Computed values

According to r2SCAN meta-GGA, copper oxide (Cu7O8) (Fmmm) (remark: the magnetic order is undecided) has a highest magnetic moment on any atom of 0.39 μ_B, a saturation magnetisation μ_0M_s of 0.05 T and an absolute value of the spin polarization at EF of 11 %. According to r2SCAN meta-GGA, Ca3Fe2Si3O12 garnet has a highest magnetic moment on any atom of 3.99 μ_B, a saturation magnetisation μ_0M_s of 0.00 T and an energy by which FM order is favored over the best competing order of -10 meV per magnetic atom. According to r2SCAN+U, calcium nickel iridium oxide (Ca2NiIrO6) (P21/c) has a highest magnetic moment on any atom of 1.63 μ_B, a saturation magnetisation μ_0M_s of 0.00 T and an energy by which FM order is favored over the best competing order of -51 meV per magnetic atom. According to r2SCAN meta-GGA, intermetallic MgNi2 (P63/mmc) has a highest magnetic moment on any atom of 0.52 μ_B, a saturation magnetisation μ_0M_s of 0.22 T, an absolute value of the spin polarization at EF of 57 % and an energy by which FM order is favored over the best competing order of 2 meV per magnetic atom. According to r2SCAN+U, manganese thorium oxide (MnThO3) (Pnma) has a highest magnetic moment on any atom of 4.16 μ_B, a saturation magnetisation μ_0M_s of 0.00 T and an energy by which FM order is favored over the best competing order of -52 meV per magnetic atom. At the r2SCAN meta-GGA level, lithium nickel cobalt oxide (Li3NiCo4O8) (R-3m) (remark: the magnetic order is undecided) shows a highest magnetic moment on any atom of 2.51 μ_B and a saturation magnetisation μ_0M_s of 0.00 T. According to DFT (PBE), niobium manganese germanide (NbMnGe) (P-62m) has a highest magnetic moment on any atom of 2.16 μ_B, a saturation magnetisation μ_0M_s of 0.00 T, an absolute value of the spin polarization at EF of 0.0 % and an energy by which FM order is favored over the best competing order of -127 meV per magnetic atom. According to r2SCAN meta-GGA, thorium iron silicide (Th3Fe4Si4) (I4/mmm) has a highest magnetic moment on any atom of 1.28 μ_B, a saturation magnetisation μ_0M_s of 0.00 T and an absolute value of the spin polarization at EF of 0.0 %.